Simulation summary

crystal  symmetry  method  result
cubic perovskite strontium lithium hydride  -  r²SCAN + SOC  valence-band spin splitting 0.00 meV; valence-band spin-splitting coefficient α 0.00 eV Å; magnitude of the conduction-band spin splitting 0.00 meV; linear spin-splitting coefficient of the conduction band 0.00 eV Å
rhombohedral Ge2 Ru3 V2  R3m  r²SCAN shifted to the HSE06 gap  theoretical optical absorption onset relative to Eg 0.74 eV; direct absorption onset at α = 10 μm⁻¹ 1.78 eV; α_direct at λ = 589 nm 56 per μm; η_max of an ideal 0.5 μm thick solar cell (direct transitions only) 12.6 %
orthorhombic Pt1 Y3  Cmcm  DFT-r2SCAN  nearest-neighbour bond length d(Y–Pt) 2.89 Å
CrZn4  I4/m  DFT-r2SCAN  principal EFG component Vzz at the Cr site -0.70 ×10²¹ V/m²; EFG asymmetry (Cr) 0.00; abs(CQ) for Cr 2.55 MHz; highest NQR transition frequency for Cr 1.27 MHz; principal EFG component Vzz at the Zn site 1.96 ×10²¹ V/m²; EFG asymmetry (Zn) 0.67
orthorhombic P1 Rh2 Y1  Cmcm  DFT-r2SCAN  450 nm reflectance 51 %; 550 nm reflectance 52 %; 633 nm reflectance 56 %; 650 nm reflectance 56 %
CaSc3Pt4  P4/mmm  DFT-r2SCAN  3d orbital population per Sc atom (occupied states) 1.8; occupied Sc 3d band center relative to the Fermi level -2.96 eV; 5d orbital population per Pt atom (occupied states) 9.1; occupied Pt 5d band center relative to the Fermi level -3.58 eV
CaYbH2Cl2  P4mm  r²SCAN shifted to the HSE06 gap + SOC  long-wavelength refractive index 2.03; high-frequency relative permittivity 4.12; real part of the complex refractive index at 589 nm 2.25; Δn(λ → ∞) 0.077; Δn at 589 nm 0.222; direct absorption onset at α = 1 μm⁻¹ 2.26 eV
orthorhombic Ca1 Co2 N1 Sb1  Cmcm  DFT-r2SCAN  worst-axis ρ0λ 79.9 ×10⁻¹⁶ Ω m²
tetragonal B2 C2 La1  I4/mcm  DFT-r2SCAN  mean atoms-in-molecules (AIM) charge on La 1.69 e; mean atoms-in-molecules (AIM) charge on B 1.71 e; mean atoms-in-molecules (AIM) charge on C -2.55 e
monoclinic F2 Mg1 O2  C2/m  r²SCAN+rVV10  CB effective mass mn* within the layers 3.3 m_e; electron effective mass mn* (density of states) 7.6 m_e; effective density of states for electrons at T = 300 K 5.2e+20 cm^-3; separation between the lowest conduction band and the next one of the same spin 0.40 eV; hole effective mass mp* 7.7 m_e; in-plane hole effective mass 5.1 m_e
hexagonal Cu1 Se7 Si1 Tb3  P6_3  DFT-r2SCAN  enthalpy of formation -1.55 eV/atom
monoclinic Li3 Se6 Tb1 Y2  C2/m  DFT-r2SCAN  energy separation ΔE to the next valence band 0.05 eV